Computed values

- the gas-phase reaction GaH2(OiPr) → GaH3 + Me2CO: PBE0-D3(BJ) (remark: not checked against measurements; the saddle lies below the separated products) one-step enthalpic barrier at 298 K 104.5 kJ mol⁻¹, single-step entropy of the transition state relative to the reactants at 298 K and 1 bar -10 J/(mol K)
- Sc at the Σ5 (310)[001] symmetric tilt grain boundary in fcc Cu, substituting for Cu, 2.47 solute atoms per nm²: PBEsol + Landauer transport (remark: the same calculation in r2SCAN missed its lab check on pure metals' clean boundaries; may not be converged) RA_doped − RA_clean 0.156 fΩ m², RA 0.307 fΩ m², electron reflection coefficient R (mean) 26.1 %, areal Landauer conductance 0.8483 ×10¹⁵ S/m²
- antipolar orthorhombic Hf0.5Zr0.5O2 (space group Pbca) in which lanthanum and titanium substitute for 6.25% and 3.12% of the cations, respectively, and 1.56% of the oxygen sites are left empty to compensate, stress-free, one quasi-random Zr15Hf14La2TiO63 cell: PBEsol (remark: not checked against measurements) energy difference from the polar Pca2_1 phase, E − E(Pca2_1) -8.8 meV per formula unit
- yttrium- and gallium-doped Pca2_1 Hf0.5Zr0.5O2 with the two dopants on 6.25% and 6.25% of the cation sites respectively and 3.12% of the O sites vacant for charge compensation, stress-free, one quasi-random Hf14Zr14Y2Ga2O62 cell, uniform polarization reversal with oxygen crossing the cation planes, through Pbcm: PBEsol (remark: the same calculation in r2SCAN+rVV10 missed its lab check; real films switch at far lower fields) intrinsic coercive field from the maximum slope of the switching path, forward 19.1 MV/cm, ideal coercive field from the steepest point of the switching energy profile, backward 10.7 MV/cm